DFT results

Task: estimate the r²SCAN+rVV10 result for a Cl atom (bonded to Mo, and to Ru of the surface) of intact adsorbed MoOCl4 on clean RuAl(110) (adsorbed at an areal density of 1.00/nm²) (remark: at best metastable, as a reacted form is lower).
Answer: bond length Cl-Mo 2.49 Å, bond length Cl-Ru (to the surface) 2.43 Å and height above the adsorbate-free surface's top heavy atom 2.4 Å

Q: What does HSE give for lanthanum and niobium co-doped HfO2, monoclinic P21/c polymorph, 3.12% and 3.12% of cation sites respectively (fully relaxed Hf30LaNbO64 supercell, one special quasi-random structure) (remark: not checked against measurements)?
A: The mean optical permittivity is 4.31.

Task: estimate the HSE06 on r²SCAN geometries result for an In atom (bonded to 6 O at 2.07 to 2.29 Å) in a-InGaZnO (In:Ga:Zn = 3:1:1) (sample 1, generated by quenching, no defect introduced) (remark: such values missed their lab check, which had only other elements; a learned potential made the glass).
Answer: quadrupole coupling C_Q of ¹¹⁵In 146 MHz

Task: estimate the binary-encounter-Bethe (BEB) theory on Hartree-Fock orbitals with an ωB97M-V threshold result for gaseous LaEtCl2 (name: dichloro(ethyl)lanthanum) (remark: not checked against measurements; Hartree-Fock's electronic state may differ from DFT's).
Answer: total electron-impact ionization cross section at 70 eV 17.1 Å², total electron-impact ionization cross section at 100 eV 16.4 Å², total electron-impact ionization cross section at 200 eV 12.7 Å², total electron-impact ionization cross section at 500 eV 7.28 Å² and total electron-impact ionization cross section at 1000 eV 4.37 Å²

Task: estimate the r²SCAN result for Au at the Σ5 (310)[001] symmetric tilt grain boundary in fcc Cu (substituting on the most open Cu site, one solute atom per 0.81 nm²) (remark: this method missed its lab check).
Answer: segregation energy from a substitutional site in bulk Cu (negative if bound) -0.68 eV

Q: What does HSE06 (relaxed in HSE06) give for chlorine interstitial defect in amorphous In-Ga-Zn oxide of metal composition In:Ga:Zn = 2:2:1 (at a site where it rests at charge -1 as a chloride ion, with Cl bonded to In at 2.60 Å, In at 2.61 Å, In at 2.65 Å, In at 2.86 Å, Fermi level at the conduction band minimum, against ½Cl2) (remark: a learned potential made the glass; not checked against measurements; one site in one model)?
A: The formation energy (charge -1) is -0.88 eV.

Q: What does LAK on r²SCAN geometries give for SiGe (F-43m) with Bi on 6.25% of the Si sites (1.5×10²¹ cm⁻³) (ordered alloy, periodic array of neutral dopants, at the undoped r2SCAN lattice, no spin-orbit coupling) (remark: the same calculation in HSE06 missed its lab check; the sampled k-points may miss some valleys)?
A: The Fermi level above the valence band edge is 1.311 eV.

Task: estimate the r²SCAN result for a Ti3AlC(001)/amorphous HfO2/Ti3AlC(001) MIM structure (int. 1) (remark: one small model of the interface).
Answer: areal density of Al-Hf bonds from electrode to oxide 2.9 per nm², mean length of Al-Hf bonds from electrode to oxide 2.94 Å, areal density of Al-O bonds from electrode to oxide 2.9 per nm², mean length of Al-O bonds from electrode to oxide 1.88 Å, areal density of Ti-Hf bonds from electrode to oxide 0.7 per nm² and mean length of Ti-Hf bonds from electrode to oxide 2.84 Å

Q: What does r²SCAN give for a Ga atom (bonded to 4 O; 3.66 Å from the defect) at an O vacancy holding one H (charge -1; as H on metal; the missing O was bonded to 1 In, 1 Ga and 2 Zn; nearest metals Zn at 1.4 Å, Ga at 1.6 Å, Zn at 2.3 Å, In at 2.4 Å and Ga at 3.4 Å) in a-InGaZnO (In:Ga:Zn = 1:3:2) (remark: not checked against measurements; a learned potential made the glass; it may ionize in a larger cell; metals trap two of the electrons, and in HSE06 such forms are almost never as stable as charge +1; without the cell's charged background, about 0.2 eV higher per unit of positive charge; with the core hole its sign may differ)?
A: The initial-state Ga 1s binding-energy shift (relative to its element's mean in the defect-free film) is 0.39 eV and the initial-state Ga 1s binding-energy shift (relative to the same atom without the defect) is -0.03 eV.

Q: What does HISS give for an Os-on-Ga substitution in alpha-gallium mononitride (total magnetic moment 1 μB for q = +2 and 0 μB for q = +1) (remark: such values missed their lab check)?
A: The emission width at 0 K (electron capture at charge +2) is 0.43 eV and the emission width at 0 K (hole capture at charge +1) is 0.40 eV.

Task: estimate the GGA-PBEsol result for the Σ19 (32-50) twin boundary in WC-type TaN (remark: not checked against measurements; a lower structure may exist).
Answer: work of separation 4.57 J/m²

Task: estimate the RPBE//rev-vdW-DF2 result for the reaction Mo(CH3C(CH2)(CH3)N)((CH3)3CN)* → Mo((CH3)3CN)* + CH3C(CH2)(CH3)N* on Si-terminated hexagonal MoSi2(10-11) (remark: this method puts whole depositions too far uphill).
Answer: reaction energy (each species adsorbed separately) -0.12 eV

Q: What does r²SCAN-D4/SMD//B3LYP-D4 give for the aqueous cleavage of the Si-Si bond of Si(SiH3)2(OH)-SiH3 (a cluster model of silicon) by HF (1 further explicit water, etchant at 1 mol/L, associative path) (remark: this method missed its lab check; no saddle was found, so a constrained structure stands in for it)?
A: The Gibbs energy of the second transition state relative to the separated reactants (Si-Si breaks and H transfer, 25 °C) is 140.6 kJ/mol.

Task: estimate the PBEsol on HSE06 geometries result for the Mo interstitial in monoclinic hafnium(IV) oxide (charge +3, spin 1/2, about C1 symmetry, nucleus: O with 3 Hf at 2.12 to 2.38 Å and 1 Mo at 2.15 Å, 2.15 Å from the atom with the most spin).
Answer: isotropic ¹⁷O hyperfine coupling a -0.43 MHz, axial ¹⁷O hyperfine coupling b (A∥ = a + 2b) -3.89 MHz, quadrupole coupling eQVzz/h of ¹⁷O -3.87 MHz and net spin on the atom (in its Voronoi cell) 0.028 electrons

Task: estimate the GGA-PBEsol result for a freestanding 0.68-nm-thick (111)-oriented thin film of cubic platinum [Fm-3m] (decomposed using atomic-sphere projections, conduction along [10-1] at 300 K, film of 3 atomic planes).
Answer: share of the ballistic conductance (layer 1 from the top) 31.5 % and share of the ballistic conductance (layer 2 from the top) 37.1 %

Task: estimate the HSE06 ΔSCF result for an O atom (bonded to 1 Si at 1.69 Å and 2 Al at 1.83 to 1.90 Å; 1.0 Å into the amorphous Al2O3 from the interface) in a stack of Al2O3 layer on the (001) surface of silicon (remark: atoms' shifts narrowly missed their lab check; one small model of the interface).
Answer: core-level O 1s binding-energy shift (relative to the mean line inside the amorphous Al2O3) 0.80 eV

Task: estimate the GGA-PBEsol result for the band of the O-H stretch of OH bonded to Hf and Si (one mode per cell) at the reacting site before the step Hf-O-H* + ZrCl4 → Hf-O-ZrCl3* + HCl (earlier: HfCl4 binds at O-H and loses Cl as HCl, then H2O replaces the grafted group's Cl with OH, releasing HCl (three times)) on SiO2(101) (α-cristobalite, 4.9 single silanols/nm²) (simulation cell of 1.6 nm²) (remark: not checked against measurements).
Answer: infrared intensity (per cell, field normal to the surface) 23 km/mol

Task: estimate the HSE06 ΔSCF on r²SCAN+rVV10 geometries result for a Br atom (bonded to Ge; one of 4 alike) of gaseous germanium tetrabromide (GeBr4) (in the isolated-molecule limit).
Answer: core-level Br 3d5/2 binding energy (from the vacuum level, calibrated to one measured line) 76.41 eV and core-level Br 3d5/2 binding-energy shift (relative to Br bonded to H in gaseous HBr) -0.95 eV

Task: estimate the r²SCAN result for the N-O pair (N(Si)–O(i)) in elemental silicon-I (charge +1, Cs symmetry, local vibrational mode: the 3rd highest of 3).
Answer: angle of the motion from a ⟨110⟩ direction (for the defect's N) 8 degrees

Q: What does r²SCAN give for N on O's site in amorphous InGaZnO4 of low density (4.75 g/cm³) (at an O site originally bonded to Ga at 1.86 Å, Zn at 1.96 Å, Zn at 2.00 Å, Zn at 2.07 Å, Fermi level at the conduction band minimum, against ½N2 and ½O2) (remark: a learned potential made the glass; not checked against measurements, and a related check on crystals missed; a single hole may be bound too weakly; one site in one model)?
A: The formation energy (charge 0) is 4.74 eV.

Task: estimate the HISS result for a Si DB with two Si and one O nearest neighbours near the interface of Si(001)/SiO2/HfO2:Al (0.5 Å into the Si from interface 1, the upper (001) face of Si against SiO2, total charge 0, reaction: Si• + H2 → Si-H + H) (remark: one path at one site in one model; the same calculation in HSE06 missed its lab check).
Answer: forward barrier 0.89 eV, reverse barrier 0.07 eV and reaction energy (final less initial state) 0.82 eV

Q: What does HSE06 on r²SCAN geometries give for an O atom (neighbours Ga at 1.87 Å (which has 4 O), Ga at 1.90 Å (4 O), Ga at 2.13 Å (4 O); 2.45 Å from the defect) at an O vacancy (charge +1; the missing O was bonded to 3 Ga; nearest metals Ga at 1.8 Å, Ga at 1.9 Å, Ga at 2.6 Å, Ga at 3.1 Å and Ga at 3.5 Å) in glassy Ga2O3 (remark: not checked against measurements; a learned potential made the glass; this form is never the stable one in HSE06)?
A: The isotropic ¹⁷O hyperfine coupling is -110 MHz, the principal ¹⁷O hyperfine value (smallest in size) is -101 MHz, the principal ¹⁷O hyperfine value (middle in size) is -101 MHz and the principal ¹⁷O hyperfine value (largest in size) is -129 MHz.

Q: What does r²SCAN give for cubic indium monophosphide [F-43m] (fully relaxed (001)[110] shear deformation)?
A: The distance between the In-P neighbours that the load stretches most (at 38.5% shear strain) is 2.932 Å.

Task: estimate the scalar-relativistic r²SCAN result for a pair of neutral O and Fe atoms in vacuum (lowest state identified, spin-unrestricted SCF).
Answer: net number of unpaired spins (0.4 Å apart) 2, net number of unpaired spins (0.45 Å apart) 2, net number of unpaired spins (0.5 Å apart) 2, net number of unpaired spins (0.6 Å apart) 2, net number of unpaired spins (0.7 Å apart) 2 and net number of unpaired spins (0.8 Å apart) 2

Q: What does ωB97M-V//ωB97X-D3(BJ) give for gaseous Ru(acac)2⁺ (quartet, cation of: bis(acetylacetonato)ruthenium)?
A: The electronic energy of the doublet relative to the quartet is 0.45 eV.

Q: What does ωB97M-V//r²SCAN+rVV10 with a CCSD(T) cluster correction give for the reaction N-H* + N-SiH3* → (N)2SiH2* + H2 (later ligand exchange; following N-H* + SiH3(NiPr2) → N-SiH3* + HNiPr2; the grafted Si is bonded to one NH of the surface) on NH2/NH-terminated β-Si3N4(0001) (6.0 NH2 nm⁻², 6.0 NH nm⁻²) (surface supercell of 1.50 nm²) (remark: r2SCAN+rVV10 missed its lab check on barriers)?
A: The activation barrier is 2.33 eV and the reverse barrier (from the adsorbed products) is 2.41 eV.

Q: What does transition-state theory on HSE06-D3(BJ)//r²SCAN+rVV10 (no better than guessing on published processes) give for the initial uptake of HfCl4 after the inhibitor butanethiol (100 Pa; a layer with a one-molecule gap in each cell wherever it stays) on wurtzite CoO(0001) with 5.7 bridging OH per nm² (a model of cobalt's native oxide) versus amorphous SiO2 with 4.1 OH per nm² (P_prec = 10 Pa) (remark: r2SCAN+rVV10 missed its lab check on sticking probabilities; first steps on ideal surfaces, not a film's selectivity; one patch of a glass that a learned potential made; the limits are for a further step that takes 1 s or no time; the slab has a lower form; this approach missed its lab check on selectivity; uptake on oxidised Co is rough)?
A: The lower limit of log10 of the uptake rate on oxidised Co over that on SiO2 (150 °C) is -7.1 and the upper limit of log10 of the uptake rate on oxidised Co over that on SiO2 (150 °C) is 0.0.

Task: estimate the RPBE result for Al–Lu vacancy pair in cubic Al3Lu [Pm-3m] (remark: not checked against measurements).
Answer: binding energy (positive if they attract) (Al vacancy and Lu vacancy) 0.01 eV

Q: What does r²SCAN ΔSCF give for an O atom (neighbours In at 2.09 Å (which has 5 O), In at 2.11 Å (5 O), In at 2.35 Å (6 O), In at 2.39 Å (6 O)) in amorphous indium zinc oxide with an atomic In:Zn ratio of 5:1 (sample 2, generated by quenching, no defect introduced) (remark: not checked against measurements; a learned potential made the glass)?
A: The core-level O 1s binding-energy shift (relative to its element's mean in the defect-free film) is 0.53 eV.

Task: estimate the PBE0-D3(BJ)//ωB97X-D3(BJ) result for W⁺ production in the gas phase through e⁻ + WH → W⁺ + H + 2e⁻ (remark: not checked against measurements; includes a large, rough spin-orbit shift).
Answer: thermochemical threshold energy at 0 K 10.57 eV

Task: estimate the transition-state theory on ωB97M-V//r²SCAN+rVV10 result for the reaction N-H* + SiH3(NiPr2) → N-SiH3* + HNiPr2 (first ligand exchange) on AlN(10-10), with one NH2 on each top Al and one H on each top N (0.93 nm² cell) (remark: r2SCAN+rVV10 missed its lab check on barriers; a higher saddle may lie on the way).
Answer: log10 of the rate constant of crossing the barrier in s⁻¹ (from the adsorbed state, 100 °C) -1.5, log10 of the rate constant of crossing the barrier in s⁻¹ (from the adsorbed state, 200 °C) 1.2, log10 of the rate constant of crossing the barrier in s⁻¹ (from the adsorbed state, 300 °C) 2.9 and log10 of the rate constant of crossing the barrier in s⁻¹ (from the adsorbed state, 400 °C) 4.0

Q: What does r²SCAN give for the Σ3 (111)[1-10] symmetric tilt CSL boundary in CsCl-type NiAl with Al substituted by Ni (one antisite per 0.57 nm² of boundary area) (remark: not checked against measurements)?
A: The segregation energy from a substitutional site in bulk NiAl (negative if bound) (most stable site) is -0.08 eV.